Computed values

crystal & symmetry & case & theory & remark & formation energy [eV per atom] \\
\hline
monoclinic ordered ZnSn$_{0.5}$Ge$_{0.5}$As$_2$ & #7 & superlattice with a 2 + 2 repeat & SCAN+rVV10 & doubtful: it includes the strain energy of another functional's geometry & -0.2 \\
tetragonal CoMnN$_2$ & #115 & superlattice with a 1 + 1 repeat & RPA@r2SCAN & - & 0.0 \\
monoclinic W$_5$Nb & #12 & - & r2SCAN & - & 0.0 \\
rhombohedral NbSe$_2$ & #160 & - & r2SCAN+D3(BJ) & - & -1.0 \\